First-principles data

B3LYP-D4/C-PCM with 12 explicit outer waters gives [NbO(NH3)(OH)3(H2O)] (solvent: water) (octahedral, S = 0) a mean bond length from Nb to ammonia of 2.341 Å, a mean bond length from Nb to oxo of 1.758 Å, a mean bond length from Nb to hydroxide of 1.973 Å, a mean bond length from Nb to water of 2.399 Å, a number of hydrogen bonds donated to the outer waters of 5 and a number of hydrogen bonds accepted from the outer waters of 4.